formula  space group  functional  result
tetragonal Ca-Ti-Ni compound CaTiNi₂  P4/mmm  r²SCAN  interband part of Im ε(ω) at a photon energy of 0.5 eV 40; interband part of Im ε(ω) at a photon energy of 0.75 eV 66; interband part of Im ε(ω) at a photon energy of 1 eV 36; interband part of Im ε(ω) at a photon energy of 1.25 eV 20; interband part of Im ε(ω) at a photon energy of 1.5 eV 15; interband part of Im ε(ω) at a photon energy of 2 eV 20
La2MgSn  Fm-3m  r²SCAN  interband part of Im ε(ω) at a photon energy of 3 eV 12; interband part of Im ε(ω) at a photon energy of 5 eV 6.5